atomic argon (one atom) on free-standing single-layer graphene with one V_C defect
functional: r2SCAN+rVV10
remark: r2SCAN+rVV10 missed its lab check on the few such cases measured
saddle-point energy for passage through the sheet, referenced to the gas phase: 9.07 eV
adsorption energy at the physisorption minimum (negative for binding): -0.101 eV
permeation barrier from the physisorbed state: 9.17 eV

one CH4 molecule on free-standing monolayer h-BN with a ten-atom hole (two fused rings) whose 8 rim atoms each carry one H, the relaxed defect's two sides differ, and one is called the upper
functional: rev-vdW-DF2 on r2SCAN+rVV10 geometries
remark: r2SCAN+rVV10 missed its lab check on the few such cases measured; partly strain, at r2SCAN+rVV10's lattice constant
saddle-point energy for passage through the sheet, referenced to the gas phase: 0.28 eV
barrier to pass through the sheet from its physisorption well on the upper side: 0.43 eV

free-standing graphene sheet with a six-atom vacancy (one ring), N substituted at its 6 edge sites and one NH<sub>3</sub> molecule on top
functional: rev-vdW-DF2 on r2SCAN+rVV10 geometries
remark: r2SCAN+rVV10 missed its lab check on the few such cases measured; one such state, which may not be the lowest
energy relative to the free gas (dissociated and chemisorbed): -0.044 eV

one Kr atom on free-standing monolayer h-BN with a four-atom hole (one N and its three neighbours) whose 6 rim atoms are replaced by O
functional: RPBE-D3(0) on r2SCAN+rVV10 geometries
remark: r2SCAN+rVV10 missed its lab check on the few such cases measured; partly strain, at r2SCAN+rVV10's lattice constant
saddle-point energy for passage through the sheet, referenced to the gas phase: 2.30 eV
permeation barrier from the physisorbed state: 2.42 eV

one He atom on unsupported pristine monolayer WS<sub>2</sub> in the 1H phase
functional: HSE06-D3(BJ) on r2SCAN+rVV10 geometries
remark: r2SCAN+rVV10 missed its lab check on the few such cases measured; partly strain, at r2SCAN+rVV10's lattice constant
saddle-point energy for passage through the sheet, referenced to the gas phase: 5.97 eV
permeation barrier from the physisorbed state: 5.99 eV
maximum energy along the penetration path relative to the in-pore well: 0.10 eV

one He atom on free-standing monolayer 1H-WSe2 with two Se vacancies, one in each face and as close as they can be
functional: rev-vdW-DF2 on r2SCAN+rVV10 geometries
remark: r2SCAN+rVV10 missed its lab check on the few such cases measured; bonds of the sheet break open; partly strain, at r2SCAN+rVV10's lattice constant
saddle-point energy for passage through the sheet, referenced to the gas phase: 4.11 eV
permeation barrier from the physisorbed state: 4.14 eV

one helium atom on defect-free free-standing hexagonal bilayer SiO<sub>2</sub>
functional: r2SCAN+rVV10
remark: r2SCAN+rVV10 missed its lab check on the few such cases measured
saddle-point energy for passage through the sheet, referenced to the gas phase: 0.073 eV
adsorption energy at the physisorption minimum (negative for binding): -0.021 eV
intrapore well energy relative to the isolated guest: -0.047 eV
permeation barrier from the physisorbed state: 0.094 eV
maximum energy along the penetration path relative to the in-pore well: 0.121 eV

one Ne atom on free-standing monolayer h-BN with a four-atom hole (one N and its three neighbours) whose 6 rim atoms are replaced by O
functional: HSE06-D3(BJ) on r2SCAN+rVV10 geometries
remark: r2SCAN+rVV10 missed its lab check on the few such cases measured; partly strain, at r2SCAN+rVV10's lattice constant
saddle-point energy for passage through the sheet, referenced to the gas phase: 0.283 eV
permeation barrier from the physisorbed state: 0.314 eV